First-principles data

## Ca2LaAl9 (R-3m)
r2SCAN results
average DOS within approximately ±0.4 eV of the Fermi level: 0.414 states/eV per atom

## InGa2AlAs4 (C2/m)
r2SCAN results
remark: doubtful
average DOS within approximately ±0.4 eV of the Fermi level: 0.345 states/eV per atom

## Ru9Ir (P-6m2)
SCAN+rVV10 results
remark: doubtful: the average over energy may be far from the value at the Fermi level itself, and can even change the other way
average DOS within approximately ±0.4 eV of the Fermi level: 0.767 states/eV per atom

## Zr3CuAl3Ge2 (P-62m)
PBEsol results
average DOS within approximately ±0.4 eV of the Fermi level: 0.373 states/eV per atom